TiCdO3 [#194], ion: Cu, by: interstitial, directions: 1
functional: a learned potential (on structures that it relaxed and DFT didn't)
copper interstitial migration energy along the most favorable pathway (machine-learning potential): 1.32 eV

LiSc2Ti2N5 [P41], ion: Cu, by: interstitial, directions: 1
functional: a learned potential (on structures that it relaxed and DFT didn't)
copper interstitial migration energy along the most favorable pathway (machine-learning potential): 3.16 eV